Computed values

crystal & symmetry & system & method & remark & result & observed \\
\hline
WZ aluminum arsenide(11$\bar{2}$0) surface & - & film thickness 10.1 Å & DFT-PBE & - & E$_{vac}$ − E$_{VBM}$ 5.44 eV & AlAs (F-43m): ionisation energy 6 eV \\
Fe$_2$ZrSi$_2$(1 0 0) surface & I4/mmm & film thickness 5.7 Å & DFT-PBE & doubtful & N(E) within ~0.2 eV of E$_F$ 1.025 states/eV per atom & - \\
LiAg$_2$(0001) surface & P$\bar{3}$m1 & film thickness 20.6 Å & DFT-r2SCAN & - & N(E) within ~0.2 eV of E$_F$ 0.272 states/eV per atom & - \\
ZrTaSi$_2$ & R$\bar{3}$m & neutral silicon vacancy ($\mathrm{V_{Si}}$), 28-site supercell, all Δμ = 0 relative to the elemental phases & PET-OMAD-S (machine-learned potential) & - & formation enthalpy 2.15 eV & - \\
3R-MoSSe & R3m & 2D form, 2 layers thick & r2SCAN+rVV10 & - & cleavage energy E$_{cl}$ 0.42 J/m² & - \\
Nb2Cr2CN & P21/m & neutral Cr vacancy (next to 1 C), 24-atom cell & DFT-PBEsol & - & N(E) within ~0.4 eV of E$_F$ 0.510 states/eV per atom & - \\
Y$_3$AlIn$_2$N$_6$ & P3m1 & - & DFT-PBE & doubtful: it includes the strain energy of another functional's geometry & energy relative to the composition-weighted average of YAlN$_2$ and YInN$_2$ in their P3m1 forms 17.56 meV/atom & - \\
InGaNAs & R3m & (11-20) surface, 5.7 Å film & WC & - & theoretical E$_g$ 0.26 eV & - \\
BaTiO3 & Cmm2 & neutral Ti vacancy, under +2.4% of biaxial strain in the (110) plane, 30-atom cell, from the pure elements & DFT-PBE & - & formation enthalpy 13.44 eV & - \\
Al$_3$InO$_6$ & Pc & - & SevenNet-0 (machine-learned potential) & - & V/N 9.4 Å^3/atom & - \\
germanium monosulfide (GeS) & R3m & - & DFT-HSE06 & doubtful: the step to a band edge, which was taken from another method's bands, may not hold here & theoretical E$_g$ 0.22 eV & GeS (Pnma): band gap 1.77 eV (298 K) \\
Nb$_2$AsP(0 1 0) surface & Imm2 & film thickness 5.1 Å & DFT-PBE & doubtful: it includes the strain energy of another functional's geometry & surface energy 2.54 J/m² & - \\
Sc$_2$InGaO$_6$ & P$\bar{3}$m1 & - & DFT-PBE & - & theoretical min. direct gap 2.161 eV & - \\
ZrSnS$_4$ & P2/m & arsenic on the sulfur site ($\mathrm{As_{S}}$) (next to 1 Sn and 2 Zr), 1/16 substitution & PBE+D3(BJ) & - & substitution energy E$_{sub}$ 2.31 eV & - \\
Pt$_3$SiGe & Cmcm & - & DFT-PBE & - & mean Si–neighbor distance (7 nearest neighbors) 2.512 angstrom & - \\
NbMoS$_4$ & C2/m & 2D form, 2 layers thick & DFT-PBE & - & N(E) within ~0.2 eV of E$_F$ 0.519 states/eV per atom & - \\